Simulation summary

DFT (r2SCAN) gives Zr₂AgAuZn₂ (space group P6̄m2) a formation energy of -0.3 eV/atom.

MACE-MPA-0 (machine-learned potential) gives InGa₆P₇ (space group R3m) ((0001) biaxial strain, ε∥ = +2%, ε⊥ = 0) a lowest optical-branch frequency at the BZ center (negative for an imaginary mode) of 40.65 cm⁻¹.